DFT results

The (110) surface of La2AuGe in P4/mmm (5.1 Å film) was studied in DFT-PBEsol, where its surface energy σ equals 0.8 J/m².
Within DFT-HSE06, a Va_Zr (q = 0) center in rhombohedral Zr2VCo3 in R-3m, no. 166 (24-site supercell, all Δμ = 0 relative to the elemental phases) (remark: doubtful: it includes the strain energy of another functional's geometry) is found to have a formation energy E_f of 2.0 eV.
A Pd_Ag center in cubic Ba3SrAg in Pm-3m, no. 221 (doped with 25% palladium) was studied in DFT-PBEsol, where its density of states N(E) averaged over approximately EF ± 0.4 eV equals 1.081 states/eV per atom.
Within DFT-HSE06, the (11-20) surface of LaYBi2 in R-3m (11.3 Å film) is found to have a calculated bandgap of 0.0 eV.